DFT results

Task: estimate the r²SCAN result for MgMn2Pd3 in C2/m.
Answer: magnetization M 0.00 μB per atom

Task: estimate the r2SCAN+rVV10 result for C5H4 in P21/m.
Answer: compression modulus 55 GPa

Task: estimate the r2SCAN+DMFT at 600 K with J = 0.2 eV and a fixed double counting, paramagnetic result for Ni3Mo8N12 in P312 (j: 0.2, double counting: fixed, bands: r2scan, kelvin: 600).
Answer: PM-state E_gap (DMFT) 0.0 eV, DMFT long-time local moment along one axis in the paramagnetic state, maximum over sites 0.77 μB and largest instantaneous local magnetic moment along one axis from DMFT 1.72 μB

Q: What does r2SCAN+rVV10 give for Th8SbAs3O4N4 in P3m1?
A: The ρ is 9.55 g/cm3 and the atomisation energy per atom is 7.17 eV per atom.

Q: What does PET-OMat, harmonic, on a structure that the potential relaxed and DFT didn't give for BiCuNi2O6 in Pnnm?
A: The lowest Γ-point optical phonon frequency from a machine-learned potential (negative if imaginary) is 57 cm^-1, the highest Γ-point phonon frequency without LO-TO splitting (machine-learning potential) is 713 cm^-1, the lowest phonon frequency at cell-doubling wavevectors from a machine-learning potential (negative if imaginary) is 35 cm^-1, the largest imaginary phonon frequency from a machine-learning potential (given as negative, 0 if none) is 0 cm^-1, the maximum phonon frequency (machine-learning potential) is 713 cm^-1 and the mean phonon frequency ⟨ω⟩ (MLIP) is 329 cm^-1.

Q: What does Boltzmann equation in PET-MAD, on a structure that the potential relaxed and DFT didn't, with Cu's mass set to 27 give for CuAl2PN4 in I-42m (temperature: 300, mass of: Cu, mass: 27.0)?
A: The proportion of lattice thermal conductivity due to intermode tunnelling at 300 K (Boltzmann transport, ML interatomic potential, modified mass for one element) is 0.52 %, the Γ_4ph/Γ_total of heat-carrying modes (300 K, MLIP-based BTE, modified mass for one element) is 7.6 %, the phonon mean free path at 50% cumulative lattice thermal conductivity at 300 K (BTE, machine-learning potential, one element's mass changed) is 191.6 nm, the phonon BTE thermal conductivity in the a direction at 300 K from an ML potential with a modified mass for one atomic species is 42.75 W/mK, the BTE-calculated LTC along the b axis at 300 K using a machine-learned force field with one element assigned a different mass is 42.75 W/mK and the lattice thermal conductivity along the c axis at 300 K (BTE, machine-learning potential) with the atomic mass of one element changed is 60.21 W/mK.

Task: estimate the r²SCAN result for Ba2LaTi3H3O6 in P63/mmc (no spin).
Answer: ρ 5.63 g/cm3, atomisation energy per atom 5.53 eV per atom and density of states at the Fermi level 0.505 per eV per atom

Q: What does r²SCAN give for Co3SnSi in Pmmm?
A: The theoretical energy gap is 0.00 eV.

Task: estimate the G0W0@HSE06 with spin-orbit coupling result for Y3HfPt4PbBi3 in P-42m.
Answer: E_inv (G0W0, negative for inverted bands) -0.46 eV, energy margin of the class assignment at the G0W0 level 0.05 eV and persistent inversion energy in the single-shot GW approximation 0.00 eV

Q: What does r²SCAN give for Th4Mn2Ni8Be3Si3As4N4 in I4/mmm?
A: The compression modulus is 113 GPa.

Q: What does r2SCAN+U give for MgNi2Mn3O8 in Imm2?
A: The ρ is 4.94 g/cm3.

Task: estimate the r2SCAN+rVV10 result for lead-tin yellow type I in Pbam.
Answer: ΔE_f -1.58 eV per atom

Q: What does HSE give for V4O9(OH) in Aem2?
A: The maximum local magnetic moment is 0.65 μB, the saturation magnetic polarisation J_s is 0.00 T and the energy of the lowest non-ferromagnetic order relative to the ferromagnetic state is -7 meV per magnetic atom.

Q: What does r²SCAN give for W2CuSn in Pmm2?
A: The magnetization M is 0.00 μB per atom.

Task: estimate the r2SCAN+rVV10 result for MgSi7As2 in I-4m2.
Answer: ρ 2.89 g/cm3, energy relative to competing phases 43 meV atom⁻¹ and atomisation energy per atom 4.29 eV per atom

Q: What does r2SCAN+rVV10 give for Al3PS6 in P31m?
A: The ρ is 2.34 g/cm3 and the atomisation energy per atom is 4.27 eV per atom.